Computed values

1. bare tetragonal SrTiO3(001), TiO2-ended, ordered monolayer of the thiol C10H5F17S (R-SH → RS* + H*, R = 1H,1H,2H,2H-perfluorodecyl, H* on a surface anion): r2SCAN+rVV10 on rev-vdW-DF2 geometries (remark: not checked against measurements; a small difference, which magnifies errors) reaction energy per added molecule (on going from 1.65 to 2.20 per nm², negative if favourable) -0.8 eV, reaction energy per added molecule (on going from 2.20 to 3.30 per nm², negative if favourable) -1.8 eV
2. dissociation of adsorbed (CH₃)₃CNH₂ to adsorbed (CH₃)₃CNH and H on Mo(110) with 2.3 preadsorbed acetylacetonate ligands per nm², 1.75 nm² cell, acac: acetylacetonate: harmonic transition-state theory on optB88-vdW//rev-vdW-DF2 (remark: the same calculation in rev-vdW-DF2 missed its lab check on clean surfaces' barriers; the layer has a lower arrangement that the search missed; the barrier may be too high, as the path starts above the reactants' lowest state; any barrier to entering the layer is left out; may be too fast, as any rise to the separated fragments isn't counted) log10 of the reaction probability per collision from the gas (300 °C, if the layer doesn't block it) -5.7
3. amorphous HfO₂ on an amorphous SiO₂ substrate, O atom (bonded to 1 Si at 1.62 Å and 1 Hf at 1.97 Å with an angle of 132°; 2.4 Å from the defect's centre; 1.5 Å into the amorphous SiO2 from the interface) at interstitial H (charge -1; 2.3 Å into the amorphous SiO2 from the interface) in a stack: r2SCAN ΔSCF on HSE06 geometries (remark: atoms' shifts narrowly missed their lab check; one small model of the interface; includes this model's interface dipole) core-level O 1s binding-energy shift (relative to the mean line inside the amorphous HfO2 without the defect) -0.13 eV
4. silanol-terminated SiO₂ (α-cristobalite, (101) face) with 4.9 single ≡Si–OH sites per nm², Sb atom (in C6H18BiClSbSi2; bonded to 2 Si and Bi) of the adsorbed product of the step O-BiCl2* + Sb(SiMe3)3 → O-BiCl(Sb(SiMe3)2)* + SiMe3Cl (earlier: BiCl3 binds at O-H and loses Cl as HCl), θ = 0.61 nm⁻²: r2SCAN ΔSCF on r2SCAN+rVV10 geometries (remark: not checked against measurements; the product may have lower forms; less sure, as electrons probably drifted into a level that the hole pulls down) core-level Sb 3d5/2 binding-energy shift (relative to Sb bonded to 3 Si in gaseous Sb(SiMe3)3) 0.19 eV, final-state (screening) part of the Sb 3d5/2 shift (relative to Sb bonded to 3 Si in gaseous Sb(SiMe3)3) -0.81 eV
5. gaseous SeS2, name: selenium disulfide: binary-encounter-Bethe (BEB) theory on Hartree-Fock orbitals with an ωB97M-V threshold (remark: this method missed its lab check; its ionization threshold is unsure; spin-contaminated) peak total electron-impact ionization cross section 10.9 Å²
6. Me-amd adsorbed on Al/Ru-terminated RuAl(110), Me-amd: N,N'-dimethylacetamidinate: rev-vdW-DF2 (remark: this method missed its lab check) formation energy (against CH4(g), NH3(g) and H2(g)) 2.80 eV
7. the reaction NiCp(NO)* → Ni(Cp)* + NO* on Ni/Si-terminated NiSi(111) precovered with 2.6 Si per nm², 1.16 nm² cell: optB88-vdW//rev-vdW-DF2 (remark: the same calculation in rev-vdW-DF2 missed its lab check on clean surfaces' barriers; an adsorbed state may be short-lived) activation barrier from the adsorbed reactant 0.19 eV
8. cassiterite (tin dioxide), substitutional vanadium on the tin site, charge 0, spin 1/2, about D2h symmetry, nucleus: O with 1 V at 1.95 Å and 2 Sn at 2.10 Å, 1.95 Å from the atom with the most spin, mean of 2 alike: HSE06 hybrid DFT principal ¹⁷O hyperfine value (smallest in size) 2.72 MHz, principal ¹⁷O hyperfine value (middle in size) 4.13 MHz, principal ¹⁷O hyperfine value (largest in size) 6.16 MHz, core-polarization part of the isotropic ¹⁷O hyperfine coupling -3.44 MHz